pristine Mo(110), reaction Mo(NtBu)2(NMe2)2 → Mo(NtBu)2(NMe2)* + NMe2* (Mo(NtBu)2(NMe2)2 = bis(tert-butylimido)bis(dimethylamido)molybdenum), 1.54 nm² of surface per supercell by rev-vdW-DF2//r2SCAN+rVV10 (remark: not checked against measurements) → ΔE_rxn (separated reactants → adsorbed products, surface annealed) -5.17 eV
pristine Ru(0001), reaction C2H5S* → C2H5* + S* at a full inhibitor layer of ethanethiol (bound by EtSH → C2H5S* + ½ H2; 6.3 per nm²), 1.57 nm² of surface per supercell by optB88-vdW//r2SCAN+rVV10 (remark: r2SCAN+rVV10 missed its lab check on layers' densities and losses; the products may lie far above their lowest places) → ΔE_rxn to the adsorbed products 0.02 eV